First-principles data

Compound & Space group & Case & Theory & Remark & Result \\
\hline
cassiterite (tin dioxide) & - & substitutional Mg impurity at the Sn site, charge -1, spin 1/2, about Cs symmetry, nucleus: Sn with 6 O at 1.99 to 2.17 Å, 2.17 Å from the atom with the most spin & HSE06 & - & integrated spin magnetization in the atom's Voronoi volume -0.006 electrons; site-projected net spin of s character (PAW sphere) -0.003 electrons; l = 1 component of the spin population in the atom's PAW sphere -0.006 electrons; atomic d spin population ρ_d (PAW sphere) -0.003 electrons; f-projected spin magnetization within the atom's PAW sphere 0.001 electrons \\
hydroxylated α-Al2O3(0001), with 15.3 bridging OH per nm² & - & surface O atom (bonded to H and 2 Al, and to Zr of the adsorbate; donating 2 H bonds to O; level with the adsorbate-free surface's top heavy atom; one of 3 alike) beside intact adsorbed ZrF4, coverage 0.73 per nm² & r²SCAN on r²SCAN+rVV10 geometries & - & net Bader charge of the oxygen atom in the ground state -1.49 e; O Bader charge (core-hole state, incl. hole charge) -0.93 e; max–min spread in initial-state O 1s chemical shifts among like atoms 0.23 eV \\
1/4 W4Cl16S4(s) → WCl4S(g) & - & molecular crystal, sp. gr. P21/c, Z(primitive) = 2 & rev-vdW-DF2 & this method missed its lab check on differences between like compounds & zero-point energy change on sublimation -2.2 kJ mol⁻¹ \\
neutral H atom interacting with a neutral Xe atom in vacuum & - & lowest-lying state found, measured from the free-atom dissociation limit & scalar-relativistic LDA & not checked against measurements & pair interaction energy at an interatomic distance of 0.6 Å 85.14 eV; pair interaction energy at an interatomic distance of 0.7 Å 54.00 eV; pair interaction energy at an interatomic distance of 0.8 Å 34.67 eV; pair interaction energy at an interatomic distance of 0.9 Å 22.49 eV; pair interaction energy at an interatomic distance of 1 Å 14.86 eV; pair interaction energy at an interatomic distance of 1.1 Å 9.979 eV \\
OH-terminated amorphous SiO2 (4.1 OH/nm²) & - & reaction O-H* + O-AlMe2* → (O)2AlMe* + CH4 (later ligand exchange; following O-H* + AlMe3 → O-AlMe2* + CH4; the grafted Al is bonded to one O and one OH of the surface), surface supercell of 1.45 nm² & transition-state theory on ωB97M-V//r²SCAN+rVV10 & r2SCAN+rVV10 missed its lab check on barriers; a higher saddle may lie on the way; one patch of a glass that a learned potential made & log10 k (k in s⁻¹) at 100 °C 4.4; log10 k (k in s⁻¹) at 200 °C 6.1; log10 k (k in s⁻¹) at 300 °C 7.2; log10 k (k in s⁻¹) at 400 °C 8.0 \\
clean (110) surface of tungsten in comparison with amorphous SiO2 bearing 4.1 OH per square nanometer & - & initial uptake of WCl5 after the inhibitor aniline (100 Pa; a full layer wherever it stays), p_precursor = 10 Pa & transition-state theory on optB88-vdW//r²SCAN+rVV10 (no better than guessing on published processes) & r2SCAN+rVV10 missed its lab check on sticking probabilities; first steps on ideal surfaces, not a film's selectivity; one patch of a glass that a learned potential made; the slab has a lower form; this approach missed its lab check on selectivity; uptake on W(110) may be too high & log10 uptake rate on W(110) minus log10 uptake rate on SiO2 at 250 °C 0.1; log10 uptake rate on W(110) minus log10 uptake rate on SiO2 at 400 °C 0.7; log10 uptake rate on W(110) minus log10 uptake rate on SiO2 at 550 °C 1.2 \\
H-terminated 4H-SiC(0001) (one H per surface Si) & - & Xe atom (no bond to the surface) of reacted XeF2 (split into Xe (with no bond to the surface), HF (with H from the slab, with no bond to the surface) and F (on Si)), adsorption density 1.02 nm⁻² & r²SCAN ΔSCF on r²SCAN+rVV10 geometries & its lab check passed, but had no case like this; other products may be lower & Xe 3d5/2 BE (vs. E_vac of the adsorbate-free surface, one-point calibration to experiment) 675.15 eV \\
(Li, In)-codoped ZnO in the rocksalt structure (8.33% and 8.33% of cation sites, respectively) & - & fully relaxed, single Zn40Li4In4O48 SQS & r²SCAN+rVV10 & this method missed its lab check & ΔE relative to wurtzite 62.8 meV per formula unit \\
CH3CH* + O* → CH2CH* + OH* on Ir(211) & - & - & optB88-vdW//rev-vdW-DF2 & not checked against measurements & ΔE_rxn (species adsorbed separately) -0.22 eV \\
Si32C16O48H32 supercell representing OSG (SiCOH) with one CH2 bridge per three oxygen bridges & - & one Ar atom, saddle point at one cell's bottleneck, ring of 8 Si + 3 C + 5 O, center 1.76 Å from the closest atom of the pristine glass, closest contact d(Ar–H) = 2.32 Å & r²SCAN+rVV10 & the glass is a bond-switching model & harmonic wavenumber ν̃ of the highest-frequency guest mode in a rigid glass matrix 200 cm^-1; 2nd highest harmonic normal-mode frequency of the gas species with the glass network fixed 130 cm^-1 \\
gas-phase reaction Co(mmp)3 → Co(mmp)2 + mmp & - & mmp: 1-methoxy-2-methyl-2-propoxo & PBE0-D3(BJ) & a ground state's spin is unsure & minimum Co-O distance to the leaving ligand in the reactant 1.767 Å; maximum Co–O bond distance to the dissociating ligand in the undissociated reactant 3.384 Å; Σ(Wiberg-Mayer bond orders) to the leaving ligand 0.73; relaxed force constant of the breaking bond 330 N/m; Bader charge of the leaving ligand in the reactant -0.54 e; vertical bond dissociation energy, electronic energy only 277 kJ mol⁻¹ \\
a-Si3N4 with 4.3 NH2/nm² and 4.3 NH/nm² & - & reaction N-H* + Ru(tmm)(CO)3 → N-Ru(CO)3(tmm·H)* (Ru(tmm)(CO)3 = tricarbonyl(trimethylenemethane)ruthenium) at a full inhibitor layer of benzenethiol (bound by PhSH + NH2* → C6H5S* + NH3; 3.4 per nm²), less one molecule per cell,, supercell area 1.16 nm², p_gas = 10 Pa & transition-state theory on r²SCAN+rVV10 & not checked against measurements; its edge-sharing tetrahedra may be unusually reactive; one patch of a glass that a learned potential made; the slab has a lower form; with estimated vibrations & k_B T² d ln k/dT for the reaction from the adsorbed state at 250 °C 1.38 eV; log10 A (s⁻¹), reaction from the adsorbed state, 250 °C 13.2; log10(k/s⁻¹) from the adsorbed state at 250 °C -0.2; log10 of the reverse rate constant in s⁻¹ at 250 °C 5.6; log10 of the one-way (forward) rate per site in s⁻¹ at 250 °C, with no reverse reaction -9.6 \\
O-site N dopant in amorphous InGaZnO (In/Ga/Zn = 2/2/1) & - & O site with Ga–O = 1.79 Å and In–O = 2.10, 2.12 Å before defect formation & r2SCAN & a learned potential made the glass; not checked against measurements, and a related check on crystals missed; one site in one model & ε(+/−) − E_v 0.73 eV \\
bare TiN(100) & - & reaction [C6H5S]* + Ru(tmm)(CO)3 → [C6H5S]Ru(tmm)(CO)2* + CO (Ru(tmm)(CO)3 = tricarbonyl(trimethylenemethane)ruthenium) at a full inhibitor layer of benzenethiol (bound by PhSH → C6H5S* + ½ H2; 2.8 per nm²), less one molecule per cell,, 1.78 nm² cell & r²SCAN+rVV10 & not checked against measurements & ΔE_rxn (separated reactants → adsorbed products) 0.19 eV; overall reaction energy, separated reactants to separated products 0.43 eV \\
gallium zinc oxide (amorphous, 1 Ga per 1 Zn) & - & Ga atom (neighbours O at 1.81, 1.83, 1.87 and 1.90 Å; nearest metal Zn at 3.05 Å; 4.19 Å from the defect) at an O vacancy (charge +1; the missing O was bonded to 2 Ga and 1 Zn; nearest metals Ga at 1.6 Å, Zn at 2.6 Å, Ga at 2.7 Å, Ga at 3.1 Å and Zn at 3.2 Å) & HSE06 on r²SCAN geometries & a learned potential made the glass; this form is never the stable one in HSE06 & spin-up minus spin-down s-electron count in the atomic PAW sphere 0.005 electrons; p contribution to the atom's net spin in its projector augmented-wave (PAW) sphere 0.006 electrons; n_d↑ − n_d↓ in the atom's PAW sphere 0.002 electrons \\
amorphous InGaZnO4 (cooled at 3 K/ps) & - & O atom (bonded to 1 In, 1 Ga and 2 Zn; 3.06 Å from the defect) at interstitial H (charge +1; as a hydroxyl; nearest metals Ga at 2.5 Å, Zn at 2.7 Å, Zn at 2.7 Å, In at 2.8 Å and Zn at 2.8 Å) & LAK on r²SCAN geometries & such values missed their lab check; a learned potential made the glass & C_Q (e²qQ/h) of ¹⁷O -2.81 MHz \\
indium zinc oxide (amorphous, 2 In per 1 Zn) & - & 11 O atoms (those within 4 Å of the defect) at interstitial H (charge -1; as H on metal; nearest metals In at 1.9 Å, In at 1.9 Å, In at 3.0 Å, In at 3.1 Å and In at 3.4 Å) & r2SCAN & not checked against measurements; a learned potential made the glass; the structure isn't a minimum in HSE06; usually not the lowest form at this charge; without the cell's charged background, about 0.2 eV higher per unit of positive charge & average initial-state O 1s core-level binding energy shift relative to the same atoms in the defect-free structure -0.19 eV \\
TaRuP & Pnma & r2SCAN structure, axes b < a < c & LAK + Boltzmann transport with a constant relaxation time & the same calculation in r2SCAN missed its lab check on Hall coefficients for a constant mean free path; a component's sign depends on the scattering that is assumed; so anisotropic that a polycrystal's value can lie far from the mean & ordinary Hall effect (OHE) coefficient in a weak a-axis magnetic field at 295 K (negative for electrons) -2.00 ×10⁻¹⁰ m³/C; ordinary R_H at 295 K (H ∥ b, low-field limit, negative if electron-like) -8.62 ×10⁻¹⁰ m³/C; initial slope dρ_H/dB of the ordinary Hall resistivity at 295 K for B ∥ c (negative if electron-like) -14.3 ×10⁻¹⁰ m³/C; direction-averaged ordinary low-field Hall coefficient R_H at 295 K (negative for electrons) -8.29 ×10⁻¹⁰ m³/C \\
Ru(0001) (clean) & - & band of the skeletal bend at N bonded to two C and two Ru (mixed with the rock of CH3 bonded to N; symmetric Ru-N stretch of N bonded to two C and two Ru; the highest in wavenumber of 3 such; one mode per cell) at the reacting site before the step NMe2* + H* → HNMe2 (earlier: HNMe2 dissociates at a bond to H), simulation cell of 1.0 nm² & PBEsol & not checked against measurements & surface-normal component of the infrared intensity per cell 0.4 km/mol \\
Al & Fm-3m & Cu on Al's site & r2SCAN & the same calculation in PBEsol missed its lab check & triply degenerate eigenvalue of the elastic dipole tensor (> 0 for dilatation of the crystal) -3.1 eV \\
amorphous In-Ga-Zn oxide (In:Ga:Zn = 4:2:3) & - & O atom (neighbours In at 2.10 Å (which has 6 O), In at 2.12 Å (6 O), In at 2.13 Å (6 O)), defect-free, quenched sample 1, 1 eV broadening, energy scale calibrated to ZnO's measured peak & LAK with a full core hole on r²SCAN geometries & not checked against measurements; a learned potential made the glass & X-ray absorption cross-section σ at O K-edge peak 1 of 2 1.08 Mb; O K-edge absorption cross section at the 2nd of 2 peaks 0.84 Mb \\
freestanding (100)-oriented brookite (Pbca) TiO2 film 6 cation layers thick & - & ε_∥ = -2% (biaxial), both faces clean, (hkl) in the 9.2 × 5.4 × 5.1 Å setting & r²SCAN+rVV10 & not checked against measurements; the k-mesh can miss a band edge & electron affinity from the bulk CBM, averaged over both surfaces 5.16 eV \\
amorphous In-Ga-Zn oxide (In:Ga:Zn = 2:1:2) & - & O atom (bonded to 3 In and 1 Zn; 2.74 Å from the defect) at an O vacancy (charge 0; the missing O was bonded to 2 In and 2 Zn; nearest metals Zn at 1.6 Å, Zn at 1.7 Å, In at 1.9 Å, In at 2.6 Å and Ga at 3.4 Å) & r2SCAN & not checked against measurements; a learned potential made the glass; with the core hole its sign may differ & O 1s BE shift (initial state only) vs. mean O BE of the defect-free film 0.38 eV; initial-state O 1s core-level binding energy shift relative to the same atom in the defect-free structure 0.18 eV \\
a-HfO2 with a surface OH coverage of 6.7 per nm² & - & (cyclopentadienyl)tris(dimethylamido)hafnium adsorbed on a full inhibitor layer of 2,2,6,6-tetramethyl-3,5-heptanedione (enol) (bound by Hthd + OH* → C11H19O2* + H2O; 1.7 per nm²), supercell area of 1.19 nm² & r²SCAN+rVV10 & one patch of a glass that a learned potential made & shortest H···H distance between the molecule and an inhibitor 2.19 Å; elevation of the precursor's Hf above the highest non-hydrogen atom of the undisturbed layer 1.6 Å; net QTAIM (Bader) charge of the adsorbed species 0.01 e \\